Simulation summary

With HSE06 with spin–orbit coupling, we obtain for Al0.375Ga0.625As/Al0.1875Ga0.8125As on GaAs(001) an electron barrier from the first layer into the second of -0.170 eV, a hole barrier from the first layer into the second of -0.109 eV, a calculated first layer's gap of 1.81 eV and a calculated second layer's gap of 1.53 eV.
With r2SCAN+rVV10 with HSE06 band edges, we obtain for orthorhombic Sr3GeO (010) covered by SiC (100) (F-43m) a valence offset (film less substrate) of -1.27 eV and a conduction offset (film less substrate) of 0.294 eV.
With DFT (r2SCAN), we obtain for Sn6PdSr2 [P-3m1, #164] a density of 6.80 g/cm³, an energy above competing phases of 46 meV/atom, a cohesive energy of 3.51 eV/atom and a states at Fermi level of 0.37 per eV per atom.
Calculations on orthorhombic LaYO3 (001) with a tetragonal TaAs (101) overlayer with r2SCAN+rVV10 yield a shortest distance across of 1.97 Å and an interface dipole of 2.31 eV.
With r2SCAN+rVV10 with HSE06 band edges, we obtain for a face-centered cubic Pt (111)/rhombohedral RbYS2 (10-14) Schottky contact (remark: this method failed a lab check: a barrier's change between two metals on one substrate) an electron barrier of 1.34 eV and a hole barrier of 1.88 eV.
Calculations on a tetragonal FePt (101)/hexagonal MoS2 (0001) Schottky contact with r2SCAN+rVV10 with HSE06 band edges (remark: this method failed a lab check: a barrier's change between two metals on one substrate) yield an electron barrier of 0.540 eV and a hole barrier of 0.906 eV.
With r2SCAN+rVV10, we obtain for rhombohedral CaMgC2O6 (10-11) with an orthorhombic Ag2GeO3 (010) overlayer a work of separation of 1.06 J/m², a shortest distance across of 2.00 Å and an interface dipole of 0.528 eV.
With r2SCAN+rVV10 with HSE06 band edges, we obtain for a fcc Ni (110)/CaFe2O4-type SrY2O4 (100) Schottky contact, coincidence cell 3 (remark: this method failed a lab check: a barrier's change between two metals on one substrate) an electron barrier of 2.38 eV and a hole barrier of 2.92 eV.
Calculations on a cubic TiN (100)/tetragonal CdZnTe2 (001) [zincblende (100)] Schottky contact, coincidence cell 3 with r2SCAN+rVV10 with HSE06 band edges (remark: this method failed a lab check: a barrier's change between two metals on one substrate) yield an electron barrier of 0.380 eV and a hole barrier of 1.15 eV.
Calculations on cubic BaSnO3 (110) with a rhombohedral BaTiO3 (11-20) overlayer with r2SCAN+rVV10 yield a work of separation of 3.03 J/m², a shortest distance across of 2.04 Å and an interface dipole of -0.451 eV.
With r2SCAN+rVV10 with HSE06 band edges, we obtain for Mg(OH)2 on SnS an electron barrier from the lower sheet into the upper of 1.83 eV.
With r2SCAN+rVV10 with HSE06 band edges, we obtain for Fm-3m LiBr(100) on P31c Si3N4(10-10) a valence offset (film less substrate) of -0.698 eV and a conduction offset (film less substrate) of -0.708 eV.